r2SCAN predicts that the Ir(111) (A1)/TiSi(010) (FeB prototype) heterojunction (lower crystal first, 15:3 ratio of surface cells, max. strain 1.3%, 8° between close-packed directions of adjacent crystals) (remark: an idealized interface) has a d_int between the lower Ir and the upper TiSi of 2.06 Å, a nearest-neighbor Ir-Si separation between the lower Ir and the upper TiSi of 2.31 Å and a nearest-neighbor Ir-Ti separation between the lower Ir and the upper TiSi of 2.35 Å.

TASK on r2SCAN geometries gives ZnO (space group P63mc) with 1.39% Nb occupancy of the Zn sites (5.9×10²⁰ Nb atoms per cm³) (neutral dopant superlattice, lattice fixed at the undoped r2SCAN value, C_s site, without SOC) (remark: not checked against measurements; another form is close in energy, and other methods may prefer it) an average energy of the lowest majority-spin Nb d-like level in the conduction band referenced to the VBM of 2.48 eV, a bottom of the lowest majority-spin Nb d level in the conduction band, above the valence band edge of 2.48 eV, a top of the lowest majority-spin Nb d level in the conduction band above the valence band edge of 2.49 eV, an occupancy of the lowest majority-spin Nb d resonance in the conduction band of 100 % and a PDOS weight on Nb of the lowest majority-spin Nb-d conduction-band level of 76 %.

ωB97X-D3(BJ) predicts that the MoO₂Br₂ + HBr → MoO(OH)Br₃ addition transition state in the gas phase (on the singlet potential energy surface) has a magnitude of the imaginary vibrational frequency of 987 cm-1 and a net charge of the first reactant fragment from Hirshfeld population analysis of 0.16 e.

r2SCAN gives the •Ga≡As3 defect near the Al₂O₃/In₀.₅Ga₀.₅As(110) interface (1.2 Å into the In0.5Ga0.5As from interface 1, the upper (110) face of In0.5Ga0.5As against Al2O3, total charge 0, reaction: Ga-H + H2O → Ga-OH + H2) (remark: one path at one site in one model; the products have a lower arrangement; only H's modes are counted; not checked against measurements) a zero-point energy correction to the forward activation energy, with hydrogen of -0.080 eV, a ΔZPE of the forward barrier for D of -0.057 eV, a ΔZPE of the reverse barrier with hydrogen of -0.003 eV, a change in reverse barrier height due to zero-point energy, D case of -0.002 eV, a ZPE(final state) − ZPE(initial state), H isotope of -0.077 eV and a reaction ZPE change, products minus reactants, with D of -0.055 eV.

HISS predicts that an N vacancy in the near-interface region of Si₃N₄ on polar-face GaN (GaN(0001̄)/a-Si₃N₄, N face, interface 2, 2.2 Å into a-Si₃N₄, site coordinated by 3 Si) (remark: one site in one model; a nearby site is lower; a lower state of another sort isn't counted; its rebonding leaves an atom further out short of a bond; not converged with the cell's size; the same calculation in HSE06 missed its lab check) has an effective correlation energy U for defect charge q = +2 of -0.68 eV.

r2SCAN on r2SCAN+rVV10 geometries gives a W atom (bonded to 5 Cl, and to Co and 2 Si of the surface) of intact adsorbed WCl5 on pristine CoSi₂(111) terminated by a complete Si–Co–Si triple layer (adsorbed at an areal density of 0.91/nm²) (remark: may be in another magnetic state; at best metastable, as a reacted form is lower) a ground-state partial charge on W from Bader analysis of 1.68 e, a final-state Bader charge of W, including the core-hole charge of 1.28 e, an on-site spin magnetic moment μ_s of W (ground state, no core hole) of -0.01 μ_B, a local spin moment m_s(W) with the core hole present of -1.53 μ_B and a change in adsorbate Bader electron population from the ground state to the core-hole state (overestimates electron transfer) of 1.21.

LAK on r2SCAN geometries gives a Zn atom (bonded to 4 O; 3.77 Å from the defect) at interstitial H (charge -1; as H on metal; nearest metals In at 1.8 Å, Ga at 1.9 Å, Zn at 2.5 Å, Zn at 3.2 Å and In at 3.3 Å) in amorphous mixed oxide of indium, gallium and zinc in the atomic proportions 2:1:3 (remark: such values missed their lab check; a learned potential made the glass; usually not the lowest form at this charge; includes a lasting rearrangement of the glass) a ⁶⁷Zn quadrupole coupling constant (C_Q) of 14.0 MHz.

r2SCAN+rVV10 predicts that the band of the Si-O stretch of OH bonded to Si (mixed with the bend of OH bonded to Si; motion of the slab's own bonds; the lower in wavenumber of 2 such; 2 modes per cell) at the reacting site before the step O-MoOCl3* + NH3 → O-MoOCl2(NH2)* + HCl (earlier: MoOCl4 binds at O-H and loses Cl as HCl) on hydroxylated α-cristobalite SiO₂(101) (single silanols, 4.9 OH/nm²) (slab model with a cell area of 1.6 nm²) (remark: such values missed their lab check in r2SCAN+rVV10; less sure, as it couples to atoms that were held) has an intensity-weighted average harmonic wavenumber of 888 cm-1.

ωB97M-V/SMD//B3LYP-D4 with no outer waters gives [Rh(NH₃)₅(H₂O)]3+ (solvent: water) (octahedral, S = 0) a smallest Rh–ammine Wiberg bond order of 0.41, a highest Wiberg bond order from Rh to ammonia of 0.51 and a rhodium–water Wiberg bond order (WBO) of 0.27.

PBEsol on HSE06 geometries predicts that As on Si's site next to Be on Si's site in 4H-SiC (P63mc) (4H polytype, charge 0, spin 1/2, on the hexagonal site of Si and the quasi-cubic site of Si, about C1 symmetry, nucleus: Si with 4 C at 1.86 to 1.90 Å, 1.86 Å from the atom with the most spin, the highest in isotropic coupling's size of 3 such) (remark: the isotropic part lacks core polarization) has an A_iso(²⁹Si) of 18.4 MHz and an anisotropic ²⁹Si hyperfine constant b (A∥ = a + 2b) of -0.96 MHz.

r2SCAN gives TiAl3 (I4/mmm) (D022 structure, in tension along [001], other stresses relaxed) (remark: past the first instability in r2SCAN) a volumetric strain at a tensile strain of 22.5% of 19.0 %, a volumetric strain at a tensile strain of 25% of 21.4 %, a volumetric strain at a tensile strain of 27.5% of 23.7 %, a volumetric strain at a tensile strain of 30% of 26.1 % and a volumetric strain at a tensile strain of 32.5% of 28.4 %.

r2SCAN+rVV10//rev-vdW-DF2 gives the reaction CH3CH2I* → CH3CHI* + H* on Rh(111) precovered with 6.0 Cl per nm² (1.01 nm² cell) (remark: the same calculation in rev-vdW-DF2 missed its lab check on clean surfaces' barriers; the slab's lower magnetic state isn't used; the clean surface's value is doubtful) a ΔE_TS relative to the clean surface (gas-phase reference for both) of 1.04 eV.

PBEsol on r2SCAN+rVV10 geometries predicts that a free-standing Hf₀.₅Zr₀.₅O₂ slab (parent phase: polar orthorhombic Pca21, orientation: (101), cation layers: 8) (P along c, Hf and Zr ordered on alternate planes, 1 NH substituted for as many O per 37 Å² on each face) (remark: not checked against measurements; includes the effect of the field from its faces' net charge; the bare film is only metastable; it may have no barrier to the lower form; only metastable) has an E_sub per O replaced by NH (referenced to the clean slab, NH₃ consumed, H₂O formed, negative if favored) of 0.859 eV.

BEEF-vdW on rescaled rev-vdW-DF2 geometries predicts that subsurface interstitial N under the Al-terminated θ-CuAl2(001) surface (the most weakly bound atom of an adsorbed layer of 9.6 N atoms/nm² (7 per cell), with the others left on the surface, most stable site 2.15 to 5 Å deep) (remark: the same calculation in rev-vdW-DF2 missed its lab check on pure metals; the layer reconstructs the surface, and other reconstructions may be lower; a whole plane shifted sideways, so it may depend on the slab's size; metastable, as a structure with another adatom moved lies lower; reference state: metastable, as a structure with another adatom moved lies lower) has a ΔE relative to on-surface N of -0.29 eV.

B2GP-PLYP-D3(BJ)//ωB97X-D3(BJ) gives the gas-phase dissociative ionization e⁻ + InCp3 → InCp2 + Cp⁺ + 2 e⁻ (remark: not checked against measurements) a 0 K thermochemical threshold energy of 10.40 eV.

ωB97X-D3(BJ) gives the gas-phase oxidative addition MoHCp(CO)2 + H2 → MoH3Cp(CO)2 a first reactant's Hirshfeld charge on molybdenum of 0.36 e, a H-H bond length (reacting bond, second reactant) of 0.76 Å and a Mayer bond order of the reactive hydrogen–hydrogen bond in reactant 2 of 1.00.